compound  space group  case  method  remark  result  experiment
HfTiGe2O8  Pm  F substituting for O (site 7 of 8), 1 in 32  r2SCAN  -  net spin magnetisation per cell 1 μB; largest local spin magnetic moment μ_spin 0.294 μB  -
indium arsenide  P4_2/mnm  -  PBEsol  -  computed E_gap 0.0 eV  InAs (phase not stated): band gap 0.36 eV (300 K, thermal band gap)
Mg2La8In (001)  C2/m  15.2 Å thick film  rMS-RPBEl  -  work function φ 2.8 eV  -
calcium orthovanadate  C2/m  Fe(Ca) defect (site 1 of 2), 1/12 substitution  HSE06  doubtful: the cell's symmetry or starting geometry may have kept it from a lower structure  substitution energy 4.4 eV  -
ScPdIn5  P4/mmm  O(i)^{0} defect, 28 atoms/cell  HSE06  -  density of states N(E) averaged over approximately E_F ± 0.4 eV 0.311 states/eV per atom  -
GaAlSeS  P-3m1  sheet, 2 layers  HSE06+D3  -  energy of cleavage 0.2 J/m2  -
ordered In0.2Ga0.6Al0.2N  Imm2  V(Al)^{0} defect, 50 atoms/cell  HSE06  -  computed E_gap (HOMO-LUMO) 0.771 eV; net spin magnetisation per cell 3 μB; largest local spin magnetic moment μ_spin 0.620 μB  -
silicon (010)  P2_1/m  hydrogen-terminated film, 11.5 Å thick  HSE06  -  computed min. direct gap 2.095 eV; surface energy referenced to the bulk and molecular H2 0.062 J/m2  bulk Si (phase not stated): smallest direct gap 3.4 eV (4.2 K, at Γ point)
V2Mo3Cr4 (10-10)  P-3m1  3.6 Å thick film  LDA  -  computed E_gap 0.0 eV  -
Fe2Al (110)  I4_1/amd  3.8 Å thick film  HISS  doubtful: it includes the strain energy of another functional's geometry  specific surface energy 1.9 J/m2  -
Ni2HfSi  Pmma  (001) surface, 12.1 Å film  vdW-DF-cx  -  density of states N(E) averaged over approximately E_F ± 0.2 eV 0.738 states/eV per atom  -
LaY3Au4Ge4  C2/m  -  r2SCAN  -  density of states N(E) averaged over approximately E_F ± 0.4 eV 0.360 states/eV per atom  -